DFT results

With r²SCAN, we obtain for the (100) surface of CaAl2O4 (space group P21/c) an IP of 5.02 eV. With r²SCAN, we obtain for the monoclinic Ti5CaO11 (100) surface (space group P21/c, no. 14) an IP of 7.06 eV. With r2SCAN+rVV10, we obtain for the cubic In4HgTe3 (110) surface (space group P-43m, no. 215) an IP of 4.59 eV. Calculations on the beta-quartz silicon dioxide (11-20) surface with r²SCAN yield an IP of 8.13 eV. In experiments on SiO2 (amorphous), the ionisation energy is 9.4 eV.